MoIr on AlP(001)
functional: r2SCAN
interface energy E_int: 1.21 J/m2

P21/c Bi2O3 (10-1) grown on P-4m2 Ga2AsP (001) [zincblende (100)]
functional: r2SCAN+rVV10 with HSE06 band edges
valence band step from Ga2AsP to Bi2O3: -1.69 eV

W (110) deposited on bixbyite-structured Y2O3 (110)
functional: r2SCAN+rVV10 with HSE06 band edges
n-type Schottky barrier: 1.94 eV

P42/mnm SnO2 (100)/Pm-3m KNiF3 (110) junction
functional: r2SCAN+rVV10
work of separation per unit area: 1.71 J/m2
closest atomic contact across the interface: 2.00 Å
potential step due to the interface dipole: 1.09 eV

Pm-3m BaMoO3 (110)/F-43m CdTe (110) junction
functional: r2SCAN+rVV10
closest atomic contact across the interface: 2.18 Å
potential step due to the interface dipole: -0.40 eV

P63/mmc Tc (10-10)/P-1 HfZrO4 (110) [baddeleyite (110)] junction
functional: r2SCAN+rVV10
closest atomic contact across the interface: 2.05 Å
potential step due to the interface dipole: 1.24 eV

Pt2Si/InAs (001)
functional: r2SCAN
interface energy E_int: 0.92 J/m2

CuZn (110) deposited on Co2Si-structured Ni2Si (100)
functional: r2SCAN+rVV10
interface separation energy: 3.07 J/m2
work of adhesion (limited to the metal's work of cohesion): 3.07 J/m2
Young–Dupré contact angle: 26 degrees
interfacial distance: 1.66 Å

Pnma SnSe (100) grown on I-42d AgAlSe2 (101)
functional: r2SCAN+rVV10 with HSE06 band edges
valence band step from AgAlSe2 to SnSe: 0.39 eV
conduction band step from AgAlSe2 to SnSe: -0.94 eV

HfO2–Mn interface
functional: r2SCAN with HSE06 band edges
remark: a learned potential made the glass; doubtful
p-type Schottky barrier: 3.83 eV

F-43m GaSb (110) grown on F-43m CdSe (110)
functional: r2SCAN+rVV10 with HSE06 band edges
remark: this method missed its lab check
conduction band step from CdSe to GaSb: 0.65 eV

Ni (001) deposited on HfO2 (001) (tetragonal zirconia type)
functional: r2SCAN+rVV10
remark: this method failed a lab check: a work of adhesion's change between two substrates
interface separation energy: 1.60 J/m2
work of adhesion (limited to the metal's work of cohesion): 1.60 J/m2
Young–Dupré contact angle: 117 degrees